Calculated properties

With DFT-PBEsol, we obtain for Na₂InAsIBr₅ (#1) (remark: doubtful) an electron effective mass of 0.89 m_0.
With DFT-r2SCAN, we obtain for Sr4N2HI (R-3m) an electron effective mass of 0.74 m_0.
Calculations on HfGeO₄ (hafnium germanate) (#141) with DFT-HSE06 yield an electron effective mass of 0.47 m_0.
Calculations on SnPbSi₂O₈ (#65) with DFT-r2SCAN yield an electron effective mass of 0.25 m_0.